## wet-chemical oxidation by aqueous HO2⁻ of the Ge-H bond in GeH(GeH3)(OH)-H (cluster model for germanium), stepwise oxidative pathway, 1 M etchant, 3 added explicit waters
ωB97M-V/SMD//B3LYP-D4 results
remark: this method missed its lab check; no saddle was found, so a constrained structure stands in for it
Gibbs energy of the first transition state relative to the separated reactants (Ge-O forms, 25 °C): 23.4 kJ/mol

## the gas-phase dissociation RuMeCl2 → RuCl2 + CH3
B2GP-PLYP-D3(BJ)//ωB97X-D3(BJ) results
remark: not checked against measurements
bond dissociation energy at 0 K: 1.89 eV

## protonolysis reaction MoO2F2(g) + CH3OH(g) → MoO2(CH3O)F(g) + HF(g)
ωB97X-D3(BJ) results
reaction entropy at 298 K and 1 bar: -5.6 J/(mol K)
zero-point contribution to the reaction enthalpy: -6.2 kJ/mol

## splitting of chemisorbed AlH2I into adsorbed AlHI and a hydrogen adatom on Al-terminated θ-CuAl2(001)
optB88-vdW//rev-vdW-DF2 results
remark: this method puts whole depositions too far uphill
reaction energy (each species adsorbed separately): 0.14 eV

## gas-phase DEA pathway of Ir(CO)(N2) with Ir(N2)⁻ as the ionic fragment and CO as the neutral fragment
CCSD(T)//ωB97X-D3(BJ) results
remark: not checked against measurements; a ground state's spin is unsure
thermochemical threshold energy at 0 K: 1.44 eV

## In-Ga-Zn oxide (amorphous, 1:3:2 metal atomic ratio), O atom (bonded to 1 In, 1 Ga and 1 Zn; 2.21 Å from the defect) at interstitial H (charge -1; as a hydroxyl; nearest metals Zn at 2.4 Å, Zn at 2.5 Å, Ga at 2.5 Å, Zn at 2.8 Å and In at 3.1 Å)
LAK on r2SCAN geometries results
remark: such values missed their lab check; a learned potential made the glass; metals trap two of the electrons, and in HSE06 such forms are almost never as stable as charge +1; includes a lasting rearrangement of the glass
quadrupole coupling C_Q of ¹⁷O: 3.92 MHz

## the reaction CCHCHCHCCHC* → CCHCHCHC* + CHC* on Ni(111)
r2SCAN+rVV10//rev-vdW-DF2 results
remark: the same calculation in rev-vdW-DF2 missed its lab check
activation barrier from the adsorbed reactant: 1.02 eV

## low-k organosilicate glass (SiCOH) with a 1:3 CH3:Si ratio (Si30C10O55H30 supercell), reaction Si-O + H2 → Si-H + H-O of one molecule with one Si-O bond, breaking one 1.62 Å bond, chosen for its low saddle-point energy, between an attacked Si with 4 O ligands and a leaving O linking 2 Si at an angle of 122°
transition-state theory on r2SCAN+rVV10 results
remark: not checked against measurements; the glass is a bond-switching model; no tunnelling or back reaction
log10 of the prefactor in s⁻¹ (including the zero-point term, 25 °C): 8.9
log10 of the rate constant in s⁻¹ (once the molecule is beside the bond, 400 °C): -7.7
log10 of the rate per bond in s⁻¹ (in equilibrium with the gas at 1 bar, 400 °C): -9.5
log10 of the prefactor in s⁻¹ (including the zero-point term, 400 °C): 8.8
log10 of the rate constant in s⁻¹ (once the molecule is beside the bond, 900 °C): -0.8
log10 of the rate per bond in s⁻¹ (in equilibrium with the gas at 1 bar, 900 °C): -2.6